the gas-phase reaction HF + Si(NH2)4 → NH3 + SiF(NH2)3, second reactant: a molecular model of an amino group; surface modeled: silicon nitride; PBE0-D3(BJ)//ωB97X-D3(BJ) (remark: not checked against measurements; part of the path wasn't followed, so the barrier may be higher); enthalpic barrier at 298 K from infinitely separated reactants along the singlet reaction path -3.9 kJ/mol
c-Si, defect pair of a N substitutional and an Au substitutional, charge -1, spin 1/2, about Cs symmetry, nucleus: Au with 3 Si at 2.36 to 2.38 Å, part of the defect and with the most spin; r2SCAN on HSE06 geometries; ∫(ρ↑ − ρ↓) dV over the atom's Voronoi cell 0.196 electrons